Ca2Au2AsP (P3m1); PET-MAD-S 1.6 (machine-learned potential); heat of formation: -0.98 eV atom⁻¹